Simulation summary

RPBE//rev-vdW-DF2 predicts that the reaction CH$_{3}$OH* → CH$_{3}$O* + H* on Rh(111) precovered with 1.3 hfac per nm² (1.57 nm² cell, hfac: hexafluoroacetylacetonate) (remark: the barrier may be too high, as the path starts above the reactants' lowest state; any barrier to entering the layer is left out) has an apparent activation energy relative to the gas-phase reactant of 0.99 eV.
RPBE//rev-vdW-DF2 gives the surface reaction SiH$_{3}$CH$_{3}$* → SiH$_{2}$CH$_{3}$* + H* on silicon-terminated NbSi$_{2}$(10$\bar{1}$2) precovered with 3.9 N(CH$_{3}$)$_{2}$/nm² (surface cell area 1.53 nm²) (remark: the layer rearranges into a higher form than its reference, and a lower one may exist; any barrier to entering the layer is left out) an apparent activation energy relative to the gas-phase reactant of 1.13 eV.